Computed values

Mg1 O10 P2 V2 (P21/c) by r2SCAN+U (remark: without LO-TO splitting) => highest zone-center phonon 1157 cm⁻¹
scandium ruthenium germanide Sc4Ru7Ge6 (Im-3m) by r²SCAN (remark: without LO-TO splitting) => highest zone-center phonon 279 cm⁻¹
N2 S3 Sm4 (C2/m) by r²SCAN (remark: without LO-TO splitting) => highest zone-center phonon 637 cm⁻¹
C2 Cl2 O4 Pb2 (C2/m) by r²SCAN (remark: without LO-TO splitting) => highest zone-center phonon 1650 cm⁻¹